DFT results

1. LaTiIr2Al (I-4m2): r2SCAN DOS at E_F 0.71 per eV per atom
2. cobalt copper antimonide (CoCuSb₂) (#164): r2SCAN DOS at E_F 0.65 per eV per atom
3. calcium molybdenum telluride (CaMo₆Te₈) (#148): r2SCAN+rVV10 DOS at E_F 0.46 per eV per atom
4. cobalt iridium telluride (Co₃IrTe₈) (#12): r2SCAN+rVV10 DOS at E_F 0.46 per eV per atom
5. Ba-Au-Sn compound Ba₃AuSn₃ (#12): r2SCAN DOS at E_F 0.40 per eV per atom
6. scandium cobalt tin germanide (ScCo₄Sn₂Ge₄) (#121): r2SCAN DOS at E_F 0.44 per eV per atom
7. MgNi2PdN (P4/mmm): r2SCAN DOS at E_F 0.55 per eV per atom
8. BaPd3Al5 (Cmcm): r2SCAN DOS at E_F 0.41 per eV per atom
9. Mg-In-Bi compound Mg₄In₅Bi (#47): r2SCAN DOS at E_F 0.40 per eV per atom
10. cobalt palladium rhodium sulfide (CoPdRhS₄) (#74): r2SCAN DOS at E_F 0.50 per eV per atom
11. Y₄PTeS₂ (#10): r2SCAN DOS at E_F 0.36 per eV per atom
12. Sc-Mg compound ScMg₃ (#123): r2SCAN DOS at E_F 0.71 per eV per atom